Ag2ZnSiTe4 [I-4] | strained cells' levels (r2SCAN, without spin-orbit coupling) | hole deformation potential Ξh 2.4 eV
ordered W0.875Mo0.125Se2 [P-6m2] | strained cells' levels (r2SCAN, without spin-orbit coupling) | hole deformation potential Ξh 3.8 eV
ordered Mg0.75Zn0.25O [Pm-3m] | strained cells' levels (r2SCAN, without spin-orbit coupling) | hole deformation potential Ξh 2.9 eV
LiZn2GaS4 [I-42m] | strained cells' levels (r2SCAN, without spin-orbit coupling) | hole deformation potential Ξh 1.2 eV
chalcopyrite CdSnP2 | strained cells' levels (r2SCAN, without spin-orbit coupling) | hole deformation potential Ξh 1.3 eV
CdSiP2 [I-42d], temperature: 300, bands: hse06, carriers: holes, doping: 19 | strained cells' levels (r2SCAN, without spin-orbit coupling) | hole deformation potential Ξh 1.0 eV
stannite CuZn2GaSe4, temperature: 600, bands: hse06, carriers: holes, doping: 19 | strained cells' levels (r2SCAN, without spin-orbit coupling) | hole deformation potential Ξh 1.5 eV
AgZn2GaS4 [I-42m] | strained cells' levels (r2SCAN, without spin-orbit coupling) | hole deformation potential Ξh 1.9 eV
beta-GaS [P63/mmc] | strained cells' levels (r2SCAN, without spin-orbit coupling) | hole deformation potential Ξh 3.5 eV
α-Mg3Sb2, temperature: 900, bands: hse06, carriers: holes, doping: 19 | strained cells' levels (r2SCAN, without spin-orbit coupling) | hole deformation potential Ξh 3.8 eV
Zn3SeS2 [Cc], temperature: 900, bands: hse06, carriers: holes, doping: 19 | strained cells' levels (r2SCAN, without spin-orbit coupling) | hole deformation potential Ξh 1.9 eV
K2ZnSe2 [Ibam] | strained cells' levels (r2SCAN, without spin-orbit coupling) | hole deformation potential Ξh 1.1 eV
half-Heusler ScNiSb | strained cells' levels (r2SCAN, without spin-orbit coupling) | hole deformation potential Ξh 2.3 eV
NbSe2Cl2 [P-1] | strained cells' levels (r2SCAN, without spin-orbit coupling) | hole deformation potential Ξh 0.9 eV
antifluorite Mg2Ge | strained cells' levels (r2SCAN, without spin-orbit coupling) | hole deformation potential Ξh 2.5 eV
Ag4SiO4 [P4_2/n] | strained cells' levels (r2SCAN, without spin-orbit coupling) | hole deformation potential Ξh 3.5 eV
CdBe2Te3 [Cc] | strained cells' levels (r2SCAN, without spin-orbit coupling) | hole deformation potential Ξh 2.0 eV
greenockite (CdS) | strained cells' levels (r2SCAN, without spin-orbit coupling) | hole deformation potential Ξh 1.5 eV
Ag2CdSiTe4 [I-42m], temperature: 300, bands: hse06, carriers: holes, doping: 19 | strained cells' levels (r2SCAN, without spin-orbit coupling) | hole deformation potential Ξh 2.5 eV
Na2CdTeS [P3m1] | strained cells' levels (r2SCAN, without spin-orbit coupling) | hole deformation potential Ξh 1.9 eV
CuMgAuSiTe4 [I-4] | strained cells' levels (r2SCAN, without spin-orbit coupling) | hole deformation potential Ξh 1.6 eV
wurtz-stannite Cu2HgSiS4 | strained cells' levels (r2SCAN, without spin-orbit coupling) | hole deformation potential Ξh 1.6 eV
Cu2BeGeTe4 [I-4] | strained cells' levels (r2SCAN, without spin-orbit coupling) | hole deformation potential Ξh 2.1 eV
MgZn2Se3 [Cc] | strained cells' levels (r2SCAN, without spin-orbit coupling) | hole deformation potential Ξh 1.8 eV